r²SCAN run on MgZr5Co6 in Immm finished: incompressibility = 129 GPa
r2SCAN+rVV10 run on As3 La1 Sr3 in P2₁3 finished: incompressibility = 46 GPa
r²SCAN run on Ca2 P1 Pt1 in Amm2 finished: incompressibility = 64 GPa
r²SCAN run on S8 V4 Zr1 in P6₃/mmc finished: incompressibility = 68 GPa
r²SCAN run on As3 La4 O4 in Amm2 finished: incompressibility = 73 GPa
r2SCAN+U run on tetragonal Sr₈Fe₈O₂₃ finished: incompressibility = 157 GPa
r²SCAN run on Ag2Au7 in P-62m finished: incompressibility = 138 GPa
r²SCAN run on Hf2 Ir2 Sn1 in P4/mbm finished: incompressibility = 180 GPa
r²SCAN run on C1b MnAuSn finished: incompressibility = 91 GPa
r²SCAN run on antiperovskite Mn3SnN in Pm-3m finished: incompressibility = 90 GPa
r²SCAN run on B12 Ca1 La1 in P4/mmm finished: incompressibility = 168 GPa
r2SCAN+U run on Al1 Ca2 Cr1 O5 in Ima2 finished: incompressibility = 149 GPa
r²SCAN run on Hf1 Rh2 Ti1 in P4/mmm finished: incompressibility = 194 GPa
r²SCAN run on Ga1 Si1 Sr1 Zn2 in I4mm finished: incompressibility = 67 GPa
r2SCAN+rVV10 run on S1 Se2 in P1 finished: incompressibility = 11 GPa
r²SCAN run on Ge1 N4 Si1 Zn2 in P2₁ finished: incompressibility = 200 GPa